Computed values

With HSE, we obtain for the trigonal BaMgAu2Al2(11-20) surface in #164 (4.5 Å thick film) (remark: doubtful: it includes the strain energy of another functional's geometry) an E_surf of 0.85 J/m2. Calculations on silver incorporated on the palladium sublattice (13-fold site) in orthorhombic Pd3B in #62 (on 1 of 24 sublattice sites) with HSE yield an electronic density of states near the Fermi level (within about 0.4 eV) of 0.280 states/eV per atom. Calculations on zinc incorporated on the copper sublattice in tetragonal CuAlCl4 in #82 (12.5% Zn doping) with DD-r2SCANH yield a calculated HOMO-LUMO energy gap ΔE_HL of 3.430 eV, a total spin magnetic moment of the cell of 1 Bohr magnetons and a largest atomic spin magnetic moment of 0.487 Bohr magnetons. Calculations on a neutral fluorine monovacancy in tetragonal RbCl2F in #123 (32-atom supercell) with HSE yield a calculated largest energy gap near the Fermi level of 2.399 eV, a calculated HOMO-LUMO energy gap ΔE_HL of 2.399 eV, a total spin magnetic moment of the cell of 1 Bohr magnetons and a largest atomic spin magnetic moment of 0.504 Bohr magnetons. With MACE-MPA-0 (machine-learned potential), we obtain for a neutral nitrogen monovacancy in cubic LiSr4B3N6 in #229 (28 atoms per supercell, pure elements as reference) an E_f of 3.32 eV. Calculations on the tetragonal PdAuSn(1 1 0) surface in #107 (10.0 Å thick film) with LDA yield an electron work function of 4.93 eV. Calculations on hexagonal FeGe in P6/mmm with r²SCAN yield a total magnetic moment per atom of 1.01 μ_B/atom. In experiments on FeGe (B20, P213), the saturation moment per atom is 0.5 μB (bulk, field-saturated helimagnet). Calculations on bismuth incorporated on the tellurium sublattice (site 5 of 6) in trigonal WMo3S2Te6 in #156 (on 1 of 18 sublattice sites) with rev-vdW-DF2 yield a cell length a of 3.449 Å, a cell parameter along the c axis of 27.12 Å, an average distance from the dopant site to its 3 nearest neighbors of 2.887 Å and a volumetric strain based on volume per atom of 0.168 %. Calculations on tellurium incorporated on the copper sublattice in orthorhombic CuGeO3 in #51 (on 1 of 8 sublattice sites) with rVV10 (remark: not the ground state) yield a substitution energy of 1.26 eV. With r²SCAN, we obtain for a neutral technetium monovacancy in tetragonal Cs2TcCl4I2 in #139 (36 atoms per supercell, pure elements as reference) an E_f of 3.78 eV. With r²SCAN, we obtain for the orthorhombic SrLaCo(0 0 1) surface in #63 (9.8 Å thick film) an electronic density of states near the Fermi level (within about 0.2 eV) of 0.900 states/eV per atom. With GGA-PBEsol, we obtain for chromium incorporated on the zirconium sublattice (8-fold site) in D88 Zr5Si3 (10% Cr doping) an electronic density of states near the Fermi level (within about 0.4 eV) of 0.564 states/eV per atom. With PET-OMat-S (machine-learned potential), we obtain for triclinic As5P3 in #1 (remark: doubtful: it includes the strain energy of another functional's geometry) an enthalpy of mixing ΔH_mix with respect to pure Cmce phosphorus and Cmce arsenic of 38.76 meV per atom. Calculations on the tetragonal Sr2MgAu(1 1 0) surface in #123 (16.1 Å thick film) with LDA yield a calculated VBM–CBM gap of 0.00 eV. Calculations on Y4SnSiS2 in I-4m2 with vdW-DF yield an electronic density of states near the Fermi level (within about 0.4 eV) of 0.262 states/eV per atom. Calculations on sulfur incorporated on the arsenic sublattice in orthorhombic In3Al3P2As4 in #21 (25% S doping) with r²SCAN yield a cell length a of 5.899 Å, a lattice constant b of 17.21 Å, a cell parameter along the c axis of 5.783 Å, an average distance from the dopant site to its 4 nearest neighbors of 2.545 Å and a volumetric strain based on volume per atom of -0.469 %. Calculations on copper incorporated on the palladium sublattice in orthorhombic Mg2PdO4 in #65 (on 1 of 4 sublattice sites) with HSE yield a substitution energy of 1.42 eV. Calculations on a neutral boron monovacancy in cubic AlB3N4 in #215 (32-atom supercell) with HSE yield an average displacement of first-nearest-neighbor atoms away from the defect site of 0.258 Å and a largest displacement of a host atom of 0.274 Å. With HSEsol, we obtain for the monoclinic K2HgCl4(0 0 1) surface in #12 (6.9 Å thick film) a calculated VBM–CBM gap of 4.38 eV. With PBEsol+DMFT, we obtain for a neutral native sulfur interstitial in 2H-CrS2 in #194 (24-atom supercell) a largest screened d-shell local moment in the paramagnetic phase of 0.103 Bohr magnetons and a maximum short-time (τ = 0) d-shell moment of 1.922 Bohr magnetons. With MS-B86bl, we obtain for TaNb3W3Mo in R3m an electronic density of states near the Fermi level (within about 0.4 eV) of 0.719 states/eV per atom. With r²SCAN, we obtain for the hexagonal KSrSb(10-10) surface in #194 (20.0 Å thick film) (remark: doubtful) an electron work function of 3.57 eV. With GFN1-xTB (tight binding), we obtain for monoclinic Sn3Ge3Si5C in #8 (remark: doubtful: it includes the strain energy of another functional's geometry) an enthalpy of mixing ΔH_mix from the Cm end members Sn6Si5C and Ge6Si5C of -133.2 meV per atom. With HSE12, we obtain for a neutral Mn-on-Cr antisite in a sheet of MnCr2O8 (33-atom cell) a valence band maximum below the vacuum level of 9.44 eV. With r²SCAN, we obtain for rhodium incorporated on the iridium sublattice in rhombohedral Ca4IrO6 in #167 (on 1 of 4 sublattice sites) a cell length a of 9.317 Å, a cell parameter along the c axis of 11.14 Å, an average distance from the dopant site to its 6 nearest neighbors of 2.053 Å and a volumetric strain based on volume per atom of -0.112 %. With SCAN+rVV10, we obtain for monoclinic Nb2Mo4IrRh in #6 an electronic density of states near the Fermi level (within about 0.4 eV) of 0.974 states/eV per atom. With HSE, we obtain for the tetragonal Ag4Zn5(1 0 0) surface in #139 (4.1 Å thick film) an electronic density of states near the Fermi level (within about 0.2 eV) of 0.442 states/eV per atom. With GGA-PBEsol, we obtain for the cubic TiRuCoAl(1 1 0) surface in #216 (6.3 Å thick film) an electronic density of states near the Fermi level (within about 0.2 eV) of 0.780 states/eV per atom. With HSE, we obtain for a (010) film of MnPdTe4 (about 8 Å thick ({11-20} on the underlying hexagonal axes)) (remark: doubtful) an electronic density of states near the Fermi level (within about 0.2 eV) of 0.328 states/eV per atom and a spin polarisation near the Fermi level of 38.50 %. Calculations on Sn substituting for S (site 1 of 2) in 4H-ZnS in P63mc (1 in 16) with TASK (remark: doubtful: the moment doesn't fit the electron count, so bands are partly filled on this k-mesh) yield a total spin magnetic moment of the cell of 0.875 Bohr magnetons and a largest atomic spin magnetic moment of 0.197 Bohr magnetons. With GGA-PBEsol, we obtain for a neutral Ni vacancy (site 1 of 4) in Zr2CoNi9 in P4/mmm (48-atom cell) an electronic density of states near the Fermi level (within about 0.4 eV) of 0.757 states/eV per atom, a spin polarisation near the Fermi level of -54.96 %, a total spin magnetic moment of the cell of 15.71 Bohr magnetons and a largest atomic spin magnetic moment of 2.016 Bohr magnetons. Calculations on Ba3SrCu2Si4O14 in Cm with GGA-PBEsol yield a calculated VBM–CBM gap of 0.36 eV.